DFT results

With LAK, we obtain for orthorhombic PbSi4C3Ge2 in Imm2, orthorhombic a density of states within about 0.2 eV of the Fermi energy of 0.124 states/eV per atom.